When CO2 adsorbed on Mo(110), with half a layer of O in threefold hollows (2×1) (coverage 0.89 per nm², intact) is calculated with r2SCAN+rVV10, the shortest bond length between an C atom of the adsorbate and an Mo atom of the surface is 2.09 Å, the shortest bond length between an O atom of the adsorbate and an Mo atom of the surface is 2.16 Å and the largest adsorption-induced change in C-O bond length is 0.190 Å.